When a Ga atom (bonded to 4 O; 2.89 Å from the defect) at an O vacancy (charge +2; the missing O was bonded to 2 Ga and 1 Zn; nearest metals Zn at 1.5 Å, Ga at 2.1 Å, Ga at 2.9 Å, Zn at 3.1 Å and Ga at 3.3 Å) in amorphous Ga-Zn oxide (Ga:Zn = 1:1) is calculated with r²SCAN (remark: such values missed their lab check; a learned potential made the glass; includes a lasting rearrangement of the glass), the NQCC C_Q for Ga-71 is -17.5 MHz and the quadrupole asymmetry parameter η is 0.72.

When a Ga atom (bonded to 5 O at 1.86 to 2.08 Å) in amorphous mixed oxide of indium, gallium and zinc in the atomic proportions 1:2:1 (defect-free, quenched sample 5) is calculated with HSE06 on r²SCAN geometries (remark: such values missed their lab check; a learned potential made the glass), the NQCC C_Q for Ga-71 is -16.3 MHz.

When a Ga atom (with a share of the trapped electrons; neighbours O at 1.86, 1.87 and 1.95 Å; nearest metal In at 2.58 Å; 2.98 Å from the defect) at interstitial H (charge -1; as a hydroxyl; nearest metals Zn at 2.5 Å, Ga at 2.5 Å, Zn at 2.6 Å, Ga at 2.7 Å and Zn at 2.8 Å) in amorphous mixed oxide of indium, gallium and zinc in the atomic proportions 1:1:2 is calculated with LAK on r²SCAN geometries (remark: such values missed their lab check; a learned potential made the glass; metals trap two of the electrons, and in HSE06 such forms are almost never as stable as charge +1; includes a lasting rearrangement of the glass), the NQCC C_Q for Ga-71 is 19.7 MHz and the quadrupole asymmetry parameter η is 0.59.

We ran LAK on r²SCAN geometries on a Ga atom (bonded to 5 O; 2.83 Å from the defect) at an O vacancy (charge +2; the missing O was bonded to 1 In and 2 Ga; nearest metals Ga at 2.2 Å, Ga at 2.4 Å, Ga at 2.8 Å, Ga at 2.8 Å and In at 2.9 Å) in amorphous In-Ga oxide (In:Ga = 1:5) (remark: such values missed their lab check; a learned potential made the glass) and found that its NQCC C_Q for Ga-71 is 12.0 MHz.

We ran HSE06 on r²SCAN geometries on a Ga atom (bonded to 4 O at 1.79 to 1.92 Å) in Ga<sub>2</sub>O<sub>3</sub> (amorphous) (defect-free, quenched sample 7) (remark: such values missed their lab check; a learned potential made the glass) and found that its NQCC C_Q for Ga-71 is -19.9 MHz.

When a Ga atom (with a share of the trapped electrons; neighbours O at 1.88, 1.93 and 1.98 Å; H at 2.05 Å; nearest metal Ga at 2.42 Å; 1.47 Å from the defect) at an O vacancy holding one H (charge -1; as H on metal; the missing O was bonded to 3 Ga; nearest metals Ga at 1.5 Å, Ga at 1.7 Å, Ga at 2.1 Å, Zn at 3.6 Å and Ga at 3.6 Å) in amorphous Ga-Zn-O with Ga:Zn = 2:1 is calculated with HSE06 on r²SCAN geometries (remark: such values missed their lab check; a learned potential made the glass; metals trap two of the electrons), the NQCC C_Q for Ga-71 is -25.6 MHz and the quadrupole asymmetry parameter η is 0.55.

We ran HSE06 on r²SCAN geometries on a Ga atom (bonded to 4 O at 1.82 to 1.90 Å) in amorphous Ga-Zn-O with Ga:Zn = 5:1 (defect-free, quenched sample 8) (remark: such values missed their lab check; a learned potential made the glass) and found that its NQCC C_Q for Ga-71 is 9.1 MHz.

We ran HSE06 on r²SCAN geometries on a Ga atom (bonded to 4 O; 3.54 Å from the defect) at an O vacancy with one H 3.4 Å away (charge -1; as H on metal; the missing O was bonded to 3 In and 1 Zn; the metals nearest to the vacant site are Ga at 1.6 Å, In at 1.7 Å, In at 2.4 Å, Zn at 3.0 Å and In at 3.6 Å) in amorphous mixed oxide of indium, gallium and zinc in the atomic proportions 2:1:1 (remark: such values missed their lab check; a learned potential made the glass; metals trap two of the electrons, and in HSE06 such forms are almost never as stable as charge +1) and found that its NQCC C_Q for Ga-71 is -11.8 MHz.

We ran HSE06 on r²SCAN geometries on a Ga atom (bonded to 5 O; 3.20 Å from the defect) at an O vacancy (charge 0; the missing O was bonded to 3 In and 1 Ga; nearest metals Ga at 1.6 Å, In at 1.8 Å, In at 2.6 Å, In at 2.7 Å and Ga at 3.2 Å) in amorphous mixed oxide of indium, gallium and zinc in the atomic proportions 1:4:1 (remark: such values missed their lab check; a learned potential made the glass) and found that its NQCC C_Q for Ga-71 is -21.1 MHz.

When a Ga atom (bonded to 4 O at 1.82 to 1.95 Å) in amorphous In-Ga-O with In:Ga = 1:1 (defect-free, quenched sample 5) is calculated with r²SCAN (remark: such values missed their lab check; a learned potential made the glass), the NQCC C_Q for Ga-71 is 25.3 MHz and the quadrupole asymmetry parameter η is 0.39.

We ran HSE06 on r²SCAN geometries on a Ga atom (bonded to 5 O; 3.32 Å from the defect) at an O vacancy (charge 0; the missing O was bonded to 2 In and 1 Ga; nearest metals Ga at 1.5 Å, In at 1.9 Å, In at 2.4 Å, In at 3.2 Å and Ga at 3.3 Å) in amorphous In-Ga-O with In:Ga = 2:1 (remark: such values missed their lab check; a learned potential made the glass) and found that its NQCC C_Q for Ga-71 is 6.7 MHz.

When a Ga atom (bonded to 4 O; 3.81 Å from the defect) at an O vacancy holding one H (charge -1; as H on metal; the missing O was bonded to 1 Ga and 3 Zn; nearest metals Zn at 1.8 Å, Zn at 1.9 Å, Ga at 2.3 Å, Zn at 2.4 Å and Zn at 3.3 Å) in amorphous Ga-Zn-O with Ga:Zn = 1:2 is calculated with HSE06 on r²SCAN geometries (remark: such values missed their lab check; a learned potential made the glass; metals trap two of the electrons, and in HSE06 such forms are almost never as stable as charge +1; includes a lasting rearrangement of the glass; the sign means little, as η is near 1), the NQCC C_Q for Ga-71 is -11.6 MHz.